Calculated properties

When LaMn₂Sn₂ in I4/mmm is calculated with MACE-MPA-0 (machine-learned potential) (remark: not the ground state), the average volume per atom is 23.1 Å³/atom.